Calculated properties

intermetallic MgFeIr (Imma, orthorhombic), spins up-up-down-down
functional: DFT-LDA
magnetization M: 0.00 μ_B/atom

B19 TiAu, at 7.5 GPa
functional: GGA-PBEsol
remark: doubtful
magnetization M: 0.24 μ_B/atom

strontium iron zinc oxide (Sr$_2$FeZnO$_6$) (Fm$\bar{3}$m, cubic), at 9 GPa
functional: SCAN
magnetization M: 0.40 μ_B/atom

SmOF (P4/nmm)
functional: GGA-PBEsol
magnetization M: 1.67 μ_B/atom

Mn3Ga (P63/mmc), at 4 GPa
functional: GGA-PBEsol
remark: not the ground state
magnetization M: 0.75 μ_B/atom
experiment: Mn3Ga (D0_22, I4/mmm) at ambient pressure: saturation moment per atom 0.1 μB

FeMoO6Sr2 (P4/mmm)
functional: TPSS
remark: doubtful
magnetization M: 0.34 μ_B/atom
experiment: FeMoO6Sr2 (tetragonal double perovskite, I4/m): saturation moment per atom 0.36 μB (reduced by Fe/Mo antisite defects)

YCrGa5 (P4/mmm), spins alternating (110) planes
functional: GGA-PBEsol
magnetization M: 0.00 μ_B/atom

LiCrO2 (C2/m), -1.5% biaxial strain in the (001) plane
functional: GGA-PBEsol
magnetization M: 0.00 μ_B/atom

PbCrF6 (Fm-3m)
functional: r2SCAN meta-GGA
magnetization M: 0.25 μ_B/atom

U$_4$Te$_3$O$_4$ (I4/mmm, tetragonal), +1.5% uniaxial strain along [001]
functional: GGA-PBEsol
magnetization M: 0.90 μ_B/atom

intermetallic Co$_6$RuNi (Pmm2, orthorhombic)
functional: LDA (VWN)
magnetization M: 1.20 μ_B/atom

calcium rhodium cobalt phosphide (CaRhCoP$_2$) (I$\bar{4}$m2, tetragonal)
functional: r2SCAN-L
magnetization M: 0.21 μ_B/atom

barium hafnium manganese oxide (Ba$_3$HfMn$_2$O$_9$) (P$\bar{3}$m1, trigonal), +3% shear strain between [0001] and [11-20]
functional: mBJ
magnetization M: 0.00 μ_B/atom

intermetallic Mn$_3$Al$_5$ (Cmmm, orthorhombic)
functional: optB88-vdW
magnetization M: 0.00 μ_B/atom

rhombohedral HoOF
functional: r2SCAN meta-GGA
magnetization M: 1.33 μ_B/atom

Fe$_2$P$_2$O$_7$ (C2/m, monoclinic), +1% uniaxial strain along [010], other dimensions held
functional: GGA-PBEsol
magnetization M: 0.73 μ_B/atom